Calculated properties

When a vanadium-on-La substitution in hexagonal La2O3 (net spin 0 μB at charge +2 and 1 μB at charge +1) is calculated with HSE06 (remark: the host also self-traps holes; such energies were too low in their lab check), the Eem^vert (h⁺ capture, initial q = +1) is 1.12 eV and the vertical hole photoionization energy of the defect in charge state +2 is 3.93 eV.
When the Al_{Si}–Si_{C} center in 4H-SiC (on the quasi-cubic site of C and the quasi-cubic site of Si, net spin 0 μB at charge +1 and 1 μB at charge 0) is calculated with HSE06 (remark: such energies were too low in their lab check), the vertical emission energy for radiative capture of an electron by the defect in charge state +1 is 1.92 eV, the vertical photoionization energy for electron emission from charge state 0 is 2.87 eV, the Eem^vert (h⁺ capture, initial q = 0) is 0.27 eV and the vertical hole photoionization energy of the defect in charge state +1 is 1.22 eV.
We ran DD-r2SCAN on a Zn_{Hf} center in tetragonal HfSiO4 (I41/amd, tetragonal) (net spin 1 μB at charge -1 and 0 μB at charge -2) (remark: one charge is never the lowest (negative U); such values missed their lab check) and found that its vertical emission energy for radiative capture of an electron by the defect in charge state -1 is 5.26 eV, its vertical photoionization energy for electron emission from charge state -2 is 7.91 eV, its Eem^vert (h⁺ capture, initial q = -2) is 0.67 eV and its vertical hole photoionization energy of the defect in charge state -1 is 3.33 eV.
We ran HISS on Sn on Ga's site next to a vacancy of O in beta-Ga2O3 (C2/m) (on the Ga site with 6 O neighbours at a mean 2.00 Å and the O site with 4 Ga neighbours at a mean 2.01 Å, net spin 1 μB at charge +2 and 0 μB at charge +1, in a metastable form at charge +2 and +1) (remark: one charge is never the lowest (negative U); the pair isn't bound at some charges; such values missed their lab check) and found that its vertical emission energy for radiative capture of an electron by the defect in charge state +2 is 0.85 eV and its vertical photoionization energy for electron emission from charge state +1 is 3.65 eV.
We ran DD-r2SCAN on the N_{O}–v_{In} center in bixbyite In2O3 (Ia-3, cubic) (on the In site with 6 O neighbours at a mean 2.19 Å, net spin 1 μB at charge +3 and 0 μB at charge +2) (remark: it has rearranged away from the named sites; one charge is never the lowest (negative U); the same atoms are lower as another defect; such values missed their lab check) and found that its vertical emission energy for radiative capture of an electron by the defect in charge state +3 is 1.52 eV.
We ran DD-r2SCAN on interstitial Pt in α-Al2O3 (R-3c) (net spin 1 μB at charge +1 and 0 μB at charge 0) (remark: such values missed their lab check) and found that its vertical emission energy for radiative capture of an electron by the defect in charge state +1 is 2.91 eV, its vertical photoionization energy for electron emission from charge state 0 is 7.12 eV, its Eem^vert (h⁺ capture, initial q = 0) is 3.03 eV and its vertical hole photoionization energy of the defect in charge state +1 is 7.23 eV.
We ran DD-r2SCAN on a C_{Al} center in 2H-AlN (net spin 1 μB at charge -2 and 0 μB at charge -3, in a metastable form at charge -2) (remark: one charge is never the lowest (negative U); such values missed their lab check) and found that its vertical emission energy for radiative capture of an electron by the defect in charge state -2 is 0.32 eV, its vertical photoionization energy for electron emission from charge state -3 is 2.47 eV, its Eem^vert (h⁺ capture, initial q = -3) is 4.17 eV and its vertical hole photoionization energy of the defect in charge state -2 is 6.32 eV.
We ran HSE06 on B on Ge's site next to N on Ge's site in diamond-cubic Ge (Fd-3m) (net spin 0 μB at charge 0 and 1 μB at charge -1) (remark: the pair isn't bound at some charges; such energies were too low in their lab check) and found that its vertical emission energy for radiative capture of an electron by the defect in charge state 0 is 0.13 eV, its vertical photoionization energy for electron emission from charge state -1 is 0.27 eV, its Eem^vert (h⁺ capture, initial q = -1) is 0.52 eV and its vertical hole photoionization energy of the defect in charge state 0 is 0.66 eV.
When the Te_{As}–v_{Ga} center in ZB GaAs (net spin 1 μB at charge -1 and 0 μB at charge -2) is calculated with DD-r2SCAN (remark: such values missed their lab check), the vertical emission energy for radiative capture of an electron by the defect in charge state -1 is 0.56 eV and the vertical hole photoionization energy of the defect in charge state -1 is 0.79 eV.
When the v_{O}–v_{O} center in HfZrO4 (Pc, monoclinic) (on the O site with 2 Hf + 1 Zr neighbours at a mean 2.11 Å and the O site with 2 Hf + 2 Zr neighbours at a mean 2.19 Å, net spin 0 μB at charge +2 and 1 μB at charge +1) is calculated with HISS (remark: a lower electronic state was found; the host also self-traps holes; such values missed their lab check), the Eem^vert (h⁺ capture, initial q = +1) is 3.19 eV and the vertical hole photoionization energy of the defect in charge state +2 is 5.77 eV.
When the B_{Si}–Si_{i} center in c-Si (net spin 1 μB at charge 0 and 0 μB at charge -1) is calculated with HSE06 (remark: one charge is never the lowest (negative U); such energies were too low in their lab check), the vertical emission energy for radiative capture of an electron by the defect in charge state 0 is 0.11 eV, the vertical photoionization energy for electron emission from charge state -1 is 0.60 eV, the Eem^vert (h⁺ capture, initial q = -1) is 0.54 eV and the vertical hole photoionization energy of the defect in charge state 0 is 1.03 eV.
When a vacancy of O next to a vacancy of O in monoclinic HfO2 (P21/c) (on the O site with 3 Hf neighbours at a mean 2.08 Å and the O site with 3 Hf neighbours at a mean 2.08 Å, net spin 1 μB at charge +3 and 0 μB at charge +2) is calculated with r²SCAN (remark: the pair isn't bound at some charges; such energies were too low in their lab check), the vertical emission energy for radiative capture of an electron by the defect in charge state +3 is 1.08 eV and the vertical photoionization energy for electron emission from charge state +2 is 2.88 eV.